{"formula": "SrPb2SeS2", "sg": "Immm", "case": "start: r²SCAN, carriers: holes", "xc": "G0W0 from r²SCAN, with spin-orbit coupling where it matters, averaged at 300 K, over all directions", "average effective mass of holes in one-shot GW [m₀]": 0.34}
{"formula": "CsSrAsSe4", "sg": "P2_12_12_1", "case": "(100) surface", "xc": "r²SCAN+rVV10", "E_vac − E_VBM [eV]": 4.9}
{"formula": "InSbS", "sg": "Pnma", "xc": "DFT-HSE06", "highest Γ-point phonon frequency without LO–TO splitting (HSE06) [cm^-1]": 323, "HSE06 integrated intensity of the strongest infrared band [km/mol per formula unit]": 307, "total IR intensity per unit volume (HSE06) [km/mol per Å³]": 11.56, "relative contribution of the most intense peak to the total infrared intensity at the HSE06 level [%]": 31}
{"formula": "Ni3CuGe6", "sg": "I4/mmm", "xc": "DFT-r2SCAN", "theoretical band gap [eV]": 0.0}
{"formula": "Li2InAl", "sg": "Pmma", "xc": "DFT-r2SCAN", "mean atomic volume [Å³ per atom]": 18}
{"formula": "KAgAl2Te4", "sg": "I4_1/acd", "xc": "DFT-r2SCAN", "density ρ [g/cc]": 4.23, "formation energy with respect to competing phases [meV/atom]": 59, "cohesive energy [eV per atom]": 3.14}
{"formula": "Ag3Ge", "sg": "Pmma", "case": "no spin", "xc": "DFT-r2SCAN", "E_form [eV per atom]": 0.1}
{"formula": "LiBaInTe2", "sg": "R3m", "xc": "DFT-r2SCAN", "mean atomic volume [Å³ per atom]": 37}